Al₂Ru₂La (I4/mmm, No. 139) by rMS-RPBEl => calculated VBM–CBM gap 0.0 eV
D03 trimanganese silicide, uniaxial strain ∥ [001]: -3.6% by PBEsol+DMFT => largest local d moment surviving at long times in the paramagnet 2.133 μ_B, instantaneous d-shell moment (maximum over sites) 2.642 μ_B